One N2 molecule in amorphous SiO2 of low density was studied in r2SCAN+rVV10 (remark: not checked against measurements; the glass is a bond-switching model), where its E_sol (most stable site, vs. free gas, < 0 if bound, median of 5 cells) equals -0.25 eV and its dissolution energy at the most favorable site including zero-point energy (referenced to the free gas, negative for binding, median across 5 cells) equals -0.23 eV. Within r2SCAN+rVV10, one He atom in a-SiCN:H (39 at.% H, Si36N22C28H54) (remark: not checked against measurements; the glass is a bond-switching model) is found to have an E_sol (most stable site, vs. free gas, < 0 if bound, median of 5 cells) of -0.03 eV and a dissolution energy at the most favorable site including zero-point energy (referenced to the free gas, negative for binding, median across 5 cells) of -0.02 eV. One NH3 molecule in amorphous silicon oxycarbide with 9% C and no H (modelled as Si42C10O64) was studied in rev-vdW-DF2 on r2SCAN+rVV10 geometries (remark: not checked against measurements; the glass is a bond-switching model; for the intact gas, which may also react with the glass), where its E_sol (most stable site, vs. free gas, < 0 if bound, median of 5 cells) equals -1.07 eV. One CH4 molecule in organosilicate glass (SiCOH) with CH3/Si = 1/3 (Si30C10O55H30 model) was studied in PBE0-D3(BJ) on r2SCAN+rVV10 geometries (remark: not checked against measurements; the glass is a bond-switching model), where its E_sol (most stable site, vs. free gas, < 0 if bound, median of 5 cells) equals -0.29 eV. Within r2SCAN+rVV10, one N2 molecule in Si22C22O33H66 supercell representing low-k OSG (SiCOH) with one terminal methyl per Si (remark: not checked against measurements; the glass is a bond-switching model) is found to have an E_sol (most stable site, vs. free gas, < 0 if bound, median of 5 cells) of -0.21 eV and a dissolution energy at the most favorable site including zero-point energy (referenced to the free gas, negative for binding, median across 5 cells) of -0.18 eV. One Kr atom in amorphous-phase HfO2 was studied in rev-vdW-DF2 on r2SCAN+rVV10 geometries (remark: not checked against measurements; a learned potential made the glass), where its E_sol (most stable site, vs. free gas, < 0 if bound, median of 5 cells) equals 2.28 eV. Within r2SCAN+rVV10, one NO molecule in carbon-doped oxide (SiCOH) with two CH3 for every three Si (amorphous Si27C18O45H54 model) (remark: not checked against measurements; the glass is a bond-switching model; the search can miss sites where the gas takes an electron or reacts; in some cells a structure isn't fully relaxed) is found to have an E_sol (most stable site, vs. free gas, < 0 if bound, median of 5 cells) of -0.31 eV and a dissolution energy at the most favorable site including zero-point energy (referenced to the free gas, negative for binding, median across 5 cells) of -0.28 eV. Within r2SCAN on r2SCAN+rVV10 geometries, one triplet O2 molecule in H-containing amorphous SiOCN (11 at.% H, simulated as Si40O40N18C10H14) (remark: not checked against measurements; the glass is a bond-switching model; the search can miss sites where the gas takes an electron or reacts) is found to have an E_sol (most stable site, vs. free gas, < 0 if bound, median of 5 cells) of -0.11 eV. Within r2SCAN on r2SCAN+rVV10 geometries, one He atom in amorphous-phase Al2O3 (remark: not checked against measurements; a learned potential made the glass) is found to have an E_sol (most stable site, vs. free gas, < 0 if bound, median of 5 cells) of 0.17 eV. One CO2 molecule in amorphous-phase Si4O5N2 was studied in r2SCAN on r2SCAN+rVV10 geometries (remark: not checked against measurements; a learned potential made the glass; for the intact gas, which may also react with the glass), where its E_sol (most stable site, vs. free gas, < 0 if bound, median of 5 cells) equals -0.08 eV. Within r2SCAN+rVV10, one NH3 molecule in a-C:H with a hydrogen content of 36 at.% (simulation cell C96H54) (remark: not checked against measurements; the glass is a bond-switching model; for the intact gas, which may also react with the glass) is found to have an E_sol (most stable site, vs. free gas, < 0 if bound, median of 5 cells) of -0.48 eV and a dissolution energy at the most favorable site including zero-point energy (referenced to the free gas, negative for binding, median across 5 cells) of -0.44 eV. Within PBE0-D3(BJ) on r2SCAN+rVV10 geometries, one HF molecule in amorphous Si36F8O68 representing fluorosilicate glass (SiOF) with 7 at.% F (remark: not checked against measurements; the glass is a bond-switching model) is found to have an E_sol (most stable site, vs. free gas, < 0 if bound, median of 5 cells) of -0.36 eV. One H2O molecule in amorphous-phase Si2N2O was studied in PBE0-D3(BJ) on r2SCAN+rVV10 geometries (remark: not checked against measurements; a learned potential made the glass; for the intact gas, which may also react with the glass), where its E_sol (most stable site, vs. free gas, < 0 if bound, median of 5 cells) equals -0.58 eV. One H2 molecule in amorphous-phase TiSi2O6 was studied in r2SCAN+rVV10 (remark: not checked against measurements; a learned potential made the glass; in some cells counted from a lower form of the glass), where its E_sol (most stable site, vs. free gas, < 0 if bound, median of 5 cells) equals -0.14 eV and its dissolution energy at the most favorable site including zero-point energy (referenced to the free gas, negative for binding, median across 5 cells) equals -0.09 eV. One HF molecule in amorphous hydrogenated silicon with 10 at.% hydrogen content (simulated as H12Si108) was studied in r2SCAN+rVV10 (remark: not checked against measurements; a learned potential made the glass; for the intact gas, which may also react with the glass), where its E_sol (most stable site, vs. free gas, < 0 if bound, median of 5 cells) equals -0.36 eV and its dissolution energy at the most favorable site including zero-point energy (referenced to the free gas, negative for binding, median across 5 cells) equals -0.33 eV. One triplet O2 molecule in P-doped silica glass (PSG, atomic P/Si = 1/8, Si32P4O74 supercell) was studied in r2SCAN on r2SCAN+rVV10 geometries (remark: not checked against measurements; the glass is a bond-switching model; the search can miss sites where the gas takes an electron or reacts), where its E_sol (most stable site, vs. free gas, < 0 if bound, median of 5 cells) equals -0.10 eV. One CO2 molecule in OSG (SiCOH) with a Si-CH2-Si to Si-O-Si ratio of 1:3 (Si32C16O48H32 cell) was studied in PBE0-D3(BJ) on r2SCAN+rVV10 geometries (remark: not checked against measurements; the glass is a bond-switching model), where its E_sol (most stable site, vs. free gas, < 0 if bound, median of 5 cells) equals -0.40 eV. Within r2SCAN+rVV10, one Kr atom in amorphous hydrogenated silicon nitride (SiN:H) with 20 atomic percent hydrogen (simulation cell Si44N62H26) (remark: not checked against measurements; the glass is a bond-switching model) is found to have an E_sol (most stable site, vs. free gas, < 0 if bound, median of 5 cells) of 0.45 eV and a dissolution energy at the most favorable site including zero-point energy (referenced to the free gas, negative for binding, median across 5 cells) of 0.47 eV. One H2O molecule in amorphous-phase Al3O3N was studied in r2SCAN+rVV10 (remark: not checked against measurements; a learned potential made the glass; for the intact gas, which may also react with the glass), where its E_sol (most stable site, vs. free gas, < 0 if bound, median of 5 cells) equals -0.22 eV and its dissolution energy at the most favorable site including zero-point energy (referenced to the free gas, negative for binding, median across 5 cells) equals -0.09 eV. One N2 molecule in amorphous SiBCN with 8% H (modelled as Si28B24N54C8H10) was studied in rev-vdW-DF2 on r2SCAN+rVV10 geometries (remark: not checked against measurements; the glass is a bond-switching model; for the intact gas, which may also react with the glass; in some cells counted from a lower form of the glass), where its E_sol (most stable site, vs. free gas, < 0 if bound, median of 5 cells) equals -0.30 eV. One HF molecule in non-crystalline SiC hydrogenated to 42 at.% H (cell formula Si40C44H60) was studied in PBE0-D3(BJ) on r2SCAN+rVV10 geometries (remark: not checked against measurements; the glass is a bond-switching model), where its E_sol (most stable site, vs. free gas, < 0 if bound, median of 5 cells) equals -0.37 eV. One H2 molecule in amorphous SiO2 with one OH group per six Si atoms (Si36O75H6 model) was studied in PBE0-D3(BJ) on r2SCAN+rVV10 geometries (remark: not checked against measurements; the glass is a bond-switching model), where its E_sol (most stable site, vs. free gas, < 0 if bound, median of 5 cells) equals -0.15 eV. Within r2SCAN on r2SCAN+rVV10 geometries, one CH4 molecule in Si28B6P4O75 glass (a borophosphosilicate with Si, B and P in the atomic proportions 14:3:2) (remark: not checked against measurements; the glass is a bond-switching model) is found to have an E_sol (most stable site, vs. free gas, < 0 if bound, median of 5 cells) of -0.04 eV.